First-principles data

With DD-PBE0 on HSE06 geometries, we obtain for substitutional Mn on the Al site in wurtzite aluminum nitride (charge 0, spin 2, about C3v symmetry, nucleus: Mn with 4 N at 1.91 to 1.99 Å, part of the defect and with the most spin) (remark: transition-metal guests' couplings missed their lab check; the orbital term is left out, and may be large) a ⁵⁵Mn isotropic hyperfine coupling constant of -102 MHz and a ⁵⁵Mn dipolar HFC constant (A∥ − A_iso)/2 of -31.9 MHz.

With DD-PBE0 on HSE06 geometries, we obtain for Mn on Ti's site in rutile TiO2 (P42/mnm) (charge 0, spin 3/2, about D2h symmetry, nucleus: Mn with 6 O at 1.90 to 1.93 Å, part of the defect and with the most spin) (remark: transition-metal guests' couplings missed their lab check; the orbital term is left out, and may be large) a ⁵⁵Mn isotropic hyperfine coupling constant of -125 MHz and a ⁵⁵Mn dipolar HFC constant (A∥ − A_iso)/2 of 2.77 MHz.

Calculations on the complex formed by substitutional F on the N site and substitutional Mn on the Ga site in wurtzite gallium nitride (P6_3mc) (charge -1, spin 5/2, about C1 symmetry, nucleus: Mn with 3 N at 2.04 to 2.09 Å and 1 F at 2.09 Å, part of the defect and with the most spin) with r2SCAN on HSE06 geometries (remark: transition-metal guests' couplings missed their lab check; the orbital term is left out, and may be large) yield a ⁵⁵Mn isotropic hyperfine coupling constant of -54.4 MHz and a ⁵⁵Mn dipolar HFC constant (A∥ − A_iso)/2 of -3.14 MHz.

With DD-PBE0 on HSE06 geometries, we obtain for substitutional Mn in diamond-cubic germanium (at the measured lattice, charge -1, spin 2, about Cs symmetry, nucleus: Mn with 4 Ge at 2.46 to 2.50 Å, part of the defect and with the most spin) (remark: transition-metal guests' couplings missed their lab check; the orbital term is left out, and may be large) a ⁵⁵Mn isotropic hyperfine coupling constant of -37.7 MHz and a ⁵⁵Mn dipolar HFC constant (A∥ − A_iso)/2 of -8.11 MHz.